Simulation summary

Q: What does PBEsol+D3 give for monoclinic SrZn2Cl4F2 [#12] (remark: doubtful: it includes the strain energy of another functional's geometry)?
A: The E_f is -1.98 eV/atom.

Q: What does optPBE-vdW give for V3Cr [P4/mmm]?
A: The lowest zone-centre optic mode frequency (negative when imaginary) is 140.0 cm⁻¹.